Ta4FeP (P4/mcc), +2.4% biaxial strain in the (001) plane by SCAN => density of states within about 0.4 eV of the Fermi energy 0.825 states/eV per atom
ZrSeTe (I2_12_12_1) by GW (G0W0 from r²SCAN) => calculated E_gap 2.15 eV